With r²SCAN+rVV10, we obtain for the band of the Si-O stretch of OH bonded to Si (mixed with the bend of OH bonded to Si; motion of the slab's own bonds; the lower in wavenumber of 2 such; 2 modes per cell) at the reacting site after the step O-H* + MoOCl4 → O-MoOCl3* + HCl on (101) surface of α-cristobalite SiO2 with 4.9 Q³ silanols/nm² (cell covering 1.6 square nanometres) (remark: not checked against measurements; the product may have lower forms; less sure, as it couples to atoms that were held) an infrared intensity (per cell, field normal to the surface) of 16 km/mol.